Calculated properties

[optB88-vdW on rev-vdW-DF2 geometries] bare Cu(111), ordered monolayer of the phosphonic acid C10H6F17O3P (R-PO(OH)2 → RPO3H* + ½ H2, R = 1H,1H,2H,2H-perfluorodecyl), 2.6 molecules per nm², 1 per cell (remark: not checked against measurements; noisy by about 0.05 eV): bare-substrate work function = 5.09 eV